{"compound": "Cl-terminated Si0.5Ge0.5(100)-(2×1) (one Cl per dimer atom)", "system": "one impact of a neutral 25 eV Ar atom, incident along the normal, aimed at a point 0.1 Å from the highest Si atom, on a line that passes 0.64 Å from Cl 1.9 Å above the top and 0.10 Å from Si at the top, slab at 0 K", "method": "RPBE on r2SCAN geometries", "remark": "not checked against measurements; a longer run might end differently; one trajectory, not a mean", "E(relaxed slab) + E(departed species at rest) − E(initial slab) − E(free projectile) [eV]": 3.40}